Simulation summary

compound & space group & case & method & remark & result \\
\hline
Si & Fd-3m & substitutional Pt on the Si site at the 90° Shockley partial dislocation, Burgers vector 1/6⟨112⟩, line along ⟨110⟩, glide plane (111), core structure: glide set, with the single-period reconstruction, one defect per 15.4 Å of line & r²SCAN & this method missed its lab check & binding energy to the dislocation (positive if they attract, Fermi level 0.08 eV above the valence band) 1.37 eV; binding energy to the dislocation (positive if they attract, Fermi level 0.59 eV above the valence band) 1.54 eV \\
SiC & P63mc & Si-site Ta at the C core of the vacancy-type Frank partial dislocation, 4H polytype, b = 1/4[0001], line direction ⟨11-20⟩, fault plane (0001), lowest-energy core found, one defect every 12.3 Å along the line & HSE06 on r²SCAN geometries & the same calculation in r2SCAN missed its lab check in Si & binding energy to the dislocation (positive if they attract, Fermi level 0.74 eV above the valence band) 1.96 eV; binding energy to the dislocation (positive if they attract, Fermi level 2.27 eV above the valence band) 2.47 eV \\
GaAs & F-43m & Cu interstitial at the Ga-core Lomer dislocation, Burgers vector 1/2⟨110⟩, line along ⟨110⟩, glide plane (001), core structure: 5/7 ring, one defect per 16.0 Å of line & HSE06 on r²SCAN geometries & the same calculation in r2SCAN missed its lab check in Si; includes the potential of a charged line, which depends on the cell; the crystal between the cell's cores is strongly sheared & binding energy to the dislocation (positive if they attract, Fermi level 0.28 eV above the valence band) 0.81 eV; binding energy to the dislocation (positive if they attract, Fermi level 0.69 eV above the valence band) 0.81 eV \\